Simulation summary

r²SCAN gives orthorhombic PbIn2O5 in #63 a volume of 15 Å³/atom.

r²SCAN predicts that tetragonal AgCuZnSnTe4 in #82 has a volume of 30 Å³/atom.